| Crystal | System | Functional | Remark | log10 of the net rate per site in s⁻¹ at 150 °C, for this reaction in the absence of competing ones | log10 of the net rate per site in s⁻¹ at 250 °C, for this reaction in the absence of competing ones | log10 of the net rate per site in s⁻¹ at 350 °C, for this reaction in the absence of competing ones |
|---|---|---|---|---|---|---|
| amorphous SiO2 with 4.1 OH per nm² | reaction [C2H3O2]* + Ru(chd)(CO)3 → [C2H3O2]Ru(chd)(CO)2* + CO (Ru(chd)(CO)3 = tricarbonyl(1,3-cyclohexadiene)ruthenium) at a full inhibitor layer of acetic acid (bound by AcOH + OH* → C2H3O2* + H2O; 3.4 per nm²), 1.45 nm² cell, gas at 10 Pa | transition-state theory on r2SCAN+rVV10 | not checked against measurements; from a constrained structure, not a true saddle; one patch of a glass that a learned potential made; the slab has a lower form; with estimated vibrations | -13.0 | -10.6 | -8.9 |
| amorphous Si3N4 with 4.3 NH2 and 4.3 NH per nm² | reaction Mo(CO)6 → Mo(CO)5* + CO at a full inhibitor layer of hexafluoroacetylacetone (enol) (bound by Hhfac + NH2* → C5HO2F6* + NH3; 1.7 per nm²), 1.16 nm² cell, gas at 10 Pa | transition-state theory on r2SCAN+rVV10 | not checked against measurements; its edge-sharing tetrahedra may be unusually reactive; one patch of a glass that a learned potential made; the slab has a lower form; with estimated vibrations | -19.2 | -15.6 | -13.1 |